formula; symmetry; theory; remark; effective mass of electrons [m0]
SrS₃ (strontium trisulfide); P4̄2₁m, no. 113; r2SCAN+D3(BJ); -; 0.63
LiMgInO₃; Imm2, no. 44; rSCAN; -; 0.33
MgHgS₂; R3̄m, no. 166; WC; -; 0.26
FrRbKH₃; C2/m, no. 12; PBEsol; doubtful; 0.42
Cs₄Au₂SbP; Amm2, no. 38; PBEsol; -; 0.44
InGaAlN3; Cmc21; PBEsol; -; 0.17
CdZn5S4Se2; P3m1; optB86b-vdW; -; 0.13
RbClF; I4/mmm, no. 139; EV93; -; 2.18
Ba₂In₂O₅ (barium indate); P4/mmm, no. 123; r2SCAN+rVV10; -; 0.21
Na₂TlPO₄; Imm2, no. 44; mTASK; -; 0.80
Sr₂SnPbBr₈; C2/m, no. 12; LDA; -; 0.61
MgCd₂ZnSe₄; P4̄2m, no. 111; HSE06; -; 0.14
BeZn₅SSe₅; Pm, no. 6; LDA; -; 0.12
Cd₄In₆O₁₂Te; I4̄3m, no. 217; PBEsol; -; 0.13
LiScI₄; P2/m, no. 10; TASK; doubtful; 1.27
Ag₂ZnSiSe₄; Pc, no. 7; r²SCAN; -; 0.14